With PBEsol, we obtain for B_Si substitutional defect at the coincidence-site interface of tetragonal-phase WSi₂(110) and Ti-terminated TiN(111) (one solute atom per 0.71 nm², matched at 4:9 surface cells, rotated by 0.2°, TiN strained by 1.2% and 0.4%) (remark: not checked against measurements; an idealized interface, with no sites tried inside the TiN) a segregation energy at the most stable site, relative to a substitutional site in bulk WSi₂ (negative = favorable segregation) of -0.70 eV.

Calculations on Al on the W site at the (114)[11̄0] symmetric tilt grain boundary in C11b WSi₂ (one solute atom per 0.82 nm²) with r2SCAN (remark: not checked against measurements) yield a segregation energy at the most stable site, relative to a substitutional site in bulk WSi₂ (negative = favorable segregation) of -2.02 eV.